When TaW2Mo [F-43m, No. 216] is calculated with HISS+SOC, the electronic DOS in a window of about ±0.2 eV centered on the Fermi energy is 0.264 states/eV per atom and the average Fermi velocity is 8.867 10⁵ m/s.

When Hf3Si2 [P4/mbm, No. 127] is calculated with BEEF-vdW (remark: doubtful: it includes the strain energy of another functional's geometry), the formation enthalpy is -0.8 eV/atom.

We ran GAM on Mn on the Co site (12-fold site) in GdCo9Si2 [I4_1/amd, No. 141] (1 in every 18 substituted) (remark: doubtful: it includes the strain energy of another functional's geometry) and found that its substitution energy E_sub is -0.5 eV.

When Ag2HfP2 [C2/m, No. 12] is calculated with LDA (remark: doubtful: the average over energy may be far from the value at the Fermi level itself, and can even change the other way), the electronic DOS in a window of about ±0.4 eV centered on the Fermi energy is 0.174 states/eV per atom.